* Ga3Al5As4Bi4 (#160), keeping the Ga3Al5As4Sb4 lattice: PBE0 (remark: doubtful: the k-mesh, or the interpolation on it, may be too coarse) calculated direct gap Eg,dir 0.186 eV
* Ag2CaCl4 (#12): HSE calculated direct gap Eg,dir 3.921 eV
* orthorhombic Cd2SnO4, ε_biax = +2.4% in the (100) plane: DD-r²SCANH calculated direct gap Eg,dir 2.703 eV
* MgHgO2 (R-3m), at 8 GPa: evGW0@r²SCAN calculated direct gap Eg,dir 3.620 eV
* CsHHfF6 (#1): HSE12 calculated direct gap Eg,dir 9.651 eV, GH 3.60 GPa, VRH Young's modulus 8.61 GPa, Poisson's ratio from the Hill-averaged bulk and shear moduli 0.197, polycrystalline longitudinal sound velocity 1.563 km/s, aggregate shear-wave velocity VS 0.960 km/s
* ordered Sc0.5Al0.5N (#141), (001)-plane biaxial strain: +1.5%, cell clamped out of plane: r²SCAN calculated direct gap Eg,dir 1.472 eV
* AlSiSe (#166): r²SCAN+rVV10 calculated direct gap Eg,dir 2.044 eV
* MgSO4 (#82), under uniaxial strain of +1% in the [001] direction, other dimensions fixed: mBJ calculated direct gap Eg,dir 10.31 eV